Q: What does HSE give for Li2MgGeTe4 (I-4) (remark: without LO-TO splitting)?
A: The highest-frequency Γ mode without LO–TO splitting is 326 1/cm.

Task: estimate the r²SCAN result for a (101)-oriented SrLaMgTaO6 surface (P2_1).
Answer: surface energy γ 1.50 J/m2

Q: What does r²SCAN+rVV10 give for BaAu3Bi3 (P6_3/m)?
A: The theoretical density is 11.51 g/cm³, the decomposition energy ΔEd (compound minus competing phases) is 26 meV per atom, the cohesive energy per atom is 3.43 eV per atom and the N(EF) is 0.23 per eV per atom.

Task: estimate the Boltzmann equation in r²SCAN, with Mo's mass set to 52 result for YMoB4 (Pbam) (temperature: 334, mass of: Mo, mass: 52.0).
Answer: off-diagonal share of the phonon thermal conductivity at 334 K from r2SCAN Boltzmann transport with one atomic species assigned a different mass 1.18 %, relative weight of four-phonon processes in the scattering of heat-conducting phonons at 334 K after changing the mass of one atomic species (r2SCAN Boltzmann transport) 1.3 %, mean free path above which phonons carry half of the heat at 334 K (Boltzmann transport equation, r²SCAN, altered mass for one element) 180.5 nm, lattice thermal conductivity along the a axis at 334 K from the Boltzmann transport equation in r2SCAN with the atomic mass of one element changed 30.54 W/m-K, κl,b (334 K, BTE, r2SCAN, mass substitution on one element) 28.25 W/m-K and κph ∥ c (334 K, phonon BTE, DFT-r2SCAN, modified mass for one element) 35.27 W/m-K

Q: What does r²SCAN+rVV10 give for Y4ZnTe3 (Cmmm)?
A: The redness minus yellowness (a* − b*) is 3.5.

Task: estimate the r²SCAN+U, of the electrons alone, at long wavelengths result for Zn2WO4 (C2/c).
Answer: linear birefringence 0.266 and real part of the refractive index 2.516

Q: What does r²SCAN give for the (110) surface of ThRhSi3 (I4mm)?
A: The WF is 4.00 eV.

Task: estimate the GGA-PBEsol result for a (01-12)-oriented Cu5Ge surface (R32).
Answer: WF 4.50 eV